## tetragonal calcium titanium trioxide perovskite
r2SCAN results
formation energy from the elements: -3.43 eV/atom
measured: CaTiO3 (orthorhombic perovskite, Pnma): formation enthalpy -1660.6 kJ/mol (298 K)

## ordered Mg₀.₂₅Cd₀.₂₅Zn₀.₅O [I-42m]
r2SCAN results
remark: without LO-TO splitting
highest Γ-point phonon frequency: 553 1/cm